Al3Sc (space group Pm-3m), L12 structure, in compression along [111], other stresses relaxed
functional: r²SCAN
transverse strain along [1-10] at 0.8% compressive strain: 0.1 %
transverse strain along [1-10] at 2% compressive strain: 0.3 %
transverse strain along [1-10] at 4% compressive strain: 0.7 %
transverse strain along [1-10] at 6% compressive strain: 1.3 %
transverse strain along [1-10] at 8% compressive strain: 1.9 %
transverse strain along [1-10] at 10% compressive strain: 2.5 %